TlBa$_{2}$NpO$_{6}$ [C2/m] was studied in DFT-r2SCAN, where its effective hole mass parallel to b equals 1.7 mₑ, its hole effective mass at 5° from the c* axis equals 1.8 mₑ and its hole mass 5° off the a-axis equals 8.7 mₑ.
Within r²SCAN+rVV10, PbBi$_{2}$Te$_{2}$Se$_{2}$ [R-3m] is found to have an effective mass of holes in the a–b plane of 0.21 mₑ and a hole effective mass along [001] of 0.33 mₑ.
Within r²SCAN+rVV10, C36H26Cl2N2O8 [P-1] is found to have a hole mass 2° off the a-axis of 1.1 mₑ, a hole mass m$_{h}$ at 12 degrees from [11−1] of 16 mₑ and a hole mass m$_{h}$ at 22 degrees from [111] of 46 mₑ.
Within DFT-r2SCAN, TlLaW$_{2}$O$_{8}$ [C2/m] is found to have a hole mass m$_{h}$ at 11 degrees from [10−1] of 0.92 mₑ and a hole mass m$_{h}$ at 10 degrees from [101] of 2.0 mₑ.
Within r²SCAN+rVV10, BaAgAsS4 [I-4] is found to have an effective mass of holes in the a–b plane of 2.9 mₑ and a hole effective mass along [001] of 2.3 mₑ.
SrMg$_{3}$SnN$_{4}$ [Cm] was studied in DFT-r2SCAN, where its effective hole mass parallel to b equals 0.57 mₑ, its hole mass 6° off the a-axis equals 6.7 mₑ and its hole effective mass at 6° from the c* axis equals 42 mₑ.
Tl$_{2}$RuBrCl$_{5}$ [Fmm2] was studied in r²SCAN+rVV10, where its effective hole mass parallel to b equals 3.5 mₑ, its hole effective mass along [001] equals 4.2 mₑ and its hole effective mass along the a axis equals 14 mₑ.
Within r²SCAN+rVV10, Cs2CuAuI6 [I4/mmm] is found to have an effective mass of holes in the a–b plane of 0.25 mₑ and a hole effective mass along [001] of 2.7 mₑ.